zinc-blende GaP (F-43m), Hf on Ga's site, charge -1, spin 1, about C3v symmetry, nucleus: Ga with 4 P at 2.34 to 2.37 Å, 3.88 Å from the atom with the most spin, mean of 3 alike by HSE06 (remark: the isotropic part lacks core polarization) → ⁶⁹Ga isotropic hyperfine coupling 112 MHz, axial hyperfine coupling constant b of ⁶⁹Ga (with A∥ = a + 2b) 1.78 MHz
GaN, substitutional Fe impurity at the Ga site complexed with Be at an interstitial site, charge +2, spin 5/2, about Cs symmetry, nucleus: Ga with 4 N at 1.94 to 1.96 Å, 3.22 Å from the atom with the most spin, mean of 2 alike by HSE06 (remark: the isotropic part lacks core polarization) → ⁶⁹Ga isotropic hyperfine coupling 5.02 MHz, axial hyperfine coupling constant b of ⁶⁹Ga (with A∥ = a + 2b) 1.04 MHz
beta-Ga2O3 (C2/m), S on O's site next to S on O's site, charge +1, spin 1/2, on the O site with 3 Ga at a mean 1.91 Å and the O site with 3 Ga at a mean 1.91 Å, about Ci symmetry, nucleus: Ga with 5 O at 1.93 to 2.09 Å and 1 S at 2.36 Å, 2.36 Å from the atom with the most spin, mean of 2 alike by DD-PBE0 on HSE06 geometries (remark: this charge is never the stable one; the isotropic part lacks core polarization) → ⁶⁹Ga isotropic hyperfine coupling 198 MHz, axial hyperfine coupling constant b of ⁶⁹Ga (with A∥ = a + 2b) 16.0 MHz
bixbyite In2O3, substitutional Ga impurity at the In site complexed with a substitutional N impurity at the O site, charge 0, spin 1/2, on the In site with 6 O at a mean 2.19 Å, about C1 symmetry, nucleus: Ga with 4 O at 1.97 to 2.25 Å and 1 N at 2.00 Å, part of the defect, 2.0 Å from the atom with the most spin by HSE06 (remark: the isotropic part lacks core polarization) → ⁶⁹Ga isotropic hyperfine coupling -120 MHz, axial hyperfine coupling constant b of ⁶⁹Ga (with A∥ = a + 2b) -1.26 MHz
GaAs, substitutional Si impurity at the Ga site complexed with a Ga vacancy, charge 0, spin 1, about C1 symmetry, nucleus: Ga with 4 As at 2.45 to 2.47 Å, 2.45 Å from the atom with the most spin by r2SCAN on HSE06 geometries (remark: the ground state is unsure; the isotropic part lacks core polarization; in a test radical the isotropic part was over 25% off the all-electron value) → ⁶⁹Ga isotropic hyperfine coupling -23.0 MHz, axial hyperfine coupling constant b of ⁶⁹Ga (with A∥ = a + 2b) 2.23 MHz
monoclinic InGaZnO4 (P2/m, No. 10), substitutional Os impurity at the Ga site, Ga and Zn ordered in rows, charge 0, spin 3/2, about Cs symmetry, nucleus: Ga with 5 O at 1.84 to 2.24 Å, 3.44 Å from the atom with the most spin, mean of 2 alike by r2SCAN on HSE06 geometries (remark: the isotropic part lacks core polarization; in a test radical the isotropic part was over 25% off the all-electron value) → ⁶⁹Ga isotropic hyperfine coupling 62.0 MHz, axial hyperfine coupling constant b of ⁶⁹Ga (with A∥ = a + 2b) 2.34 MHz